Calculated properties

OH-terminated amorphous SiO₂ (4.1 OH/nm²), reaction O-H* + O-Sb(OEt)2* → (O)2Sb(OEt)* + EtOH (later ligand exchange; following O-H* + Sb(OEt)3 → O-Sb(OEt)2* + EtOH; the grafted Sb is bonded to one O of the surface), 1.45 nm² cell | ωB97M-V//r2SCAN+rVV10 with a CCSD(T) cluster correction (remark: r2SCAN+rVV10 missed its lab check on barriers; one patch of a glass that a learned potential made) | activation energy: 0.84 eV | reverse activation energy from the adsorbed products: 0.14 eV | max(E_j − E_i) over all states i and later states j of the reaction path, including the desorbed state: 0.84 eV